First-principles data

SCAN+rVV10 gives a (101)-oriented Y<sub>3</sub>PdCu<sub>2</sub> surface in P4/mmm (d<sub>slab</sub> = 9.8 Å) a density of states within about 0.2 eV of the Fermi energy of 0.860 states/eV per atom.

SOGGA predicts that a (101)-oriented Pd<sub>5</sub>Cu<sub>4</sub> surface in I4/mmm (d<sub>slab</sub> = 6.7 Å) has a density of states within about 0.2 eV of the Fermi energy of 1.023 states/eV per atom.

GGA-PBEsol predicts that RaMnSbF in P4/nmm (remark: not the ground state) has a density of states within about 0.2 eV of the Fermi energy of 0.554 states/eV per atom, an electron spin polarization in an energy window around E<sub>F</sub> of -5.77 %, an arithmetic mean of the Voigt and Reuss shear moduli of 16.34 GPa, a Hill-averaged Young's modulus of 43.64 GPa, a C<sub>11</sub> of 78.57 GPa and a C<sub>12</sub> of 20.49 GPa.

HSE06 predicts that a (11-20)-oriented BaMgAu<sub>2</sub>Al<sub>2</sub> surface in P-3m1 (d<sub>slab</sub> = 9.0 Å) has a density of states within about 0.2 eV of the Fermi energy of 0.344 states/eV per atom.

GGA-PBEsol gives a (001)-oriented Ti<sub>8</sub>Zn surface in I4/mmm (d<sub>slab</sub> = 5.9 Å) a density of states within about 0.2 eV of the Fermi energy of 1.485 states/eV per atom.

r²SCAN predicts that a (10-10)-oriented Ru<sub>2</sub>RhAl<sub>3</sub> surface in P-3m1 (d<sub>slab</sub> = 7.3 Å) has a density of states within about 0.2 eV of the Fermi energy of 0.560 states/eV per atom.

GGA-PBEsol gives a (100)-oriented Sc<sub>4</sub>AsTe<sub>3</sub> surface in I4/mmm (d<sub>slab</sub> = 11.4 Å) a density of states within about 0.2 eV of the Fermi energy of 0.704 states/eV per atom.

r²SCAN predicts that HfTiSi<sub>4</sub> in F222 has a density of states within about 0.2 eV of the Fermi energy of 0.319 states/eV per atom.

MGGAC predicts that Pd<sub>4</sub>AuIn in C2/m has a density of states within about 0.2 eV of the Fermi energy of 0.385 states/eV per atom.

GGA-PBEsol gives a (100)-oriented LaPtGa<sub>2</sub>Al surface in Imm2 (d<sub>slab</sub> = 12.8 Å) a density of states within about 0.2 eV of the Fermi energy of 0.590 states/eV per atom.

rev-vdW-DF2 predicts that the (110) surface of Pt2Pd2Sn in C2/m (10.2 Å film) has a density of states within about 0.2 eV of the Fermi energy of 0.843 states/eV per atom.

GGA-PBEsol gives a (110)-oriented RhNi<sub>4</sub>Al<sub>5</sub> surface in P4/mmm (d<sub>slab</sub> = 8.2 Å) a density of states within about 0.2 eV of the Fermi energy of 0.533 states/eV per atom.